orthorhombic ZnNi5 intermetallic (Cmmm) (lattice parameters set to MgNi5 values) was studied in r²SCAN, where its DOS within ~0.2 eV of E_F equals 0.983 states/eV per atom, its electron spin polarization in an energy window around E_F equals -63.66 % and its maximum site-projected spin moment equals 0.673 μB.
Within r²SCAN, cubic Tl2NaSmCl6 (thallium sodium samarium chloride) (Fm-3m) is found to have a DOS within ~0.2 eV of E_F of 0.834 states/eV per atom, an electron spin polarization in an energy window around E_F of 100 % and a maximum site-projected spin moment of 4.971 μB.
cubic Co7Ge (cobalt germanide) (Fm-3m) was studied in WC, where its DOS within ~0.2 eV of E_F equals 1.345 states/eV per atom, its electron spin polarization in an energy window around E_F equals -69.53 % and its maximum site-projected spin moment equals 1.672 μB.
orthorhombic HgCu5 intermetallic (Amm2) was studied in DFT-LDA (remark: doubtful: it relaxed to a cell whose proportions differ from the given one's by over 8%), where its DOS within ~0.2 eV of E_F equals 0.269 states/eV per atom and its energy difference ΔE with respect to the P-62m phase equals 37.95 meV atom⁻¹.